Calculated properties

| Formula | Space group | Method | Computed band gap [eV] |
|---|---|---|---|
| As4 Ge1 Te7 | P-3m1, no. 164 | hybrid DFT (HSE06) | 0.31 |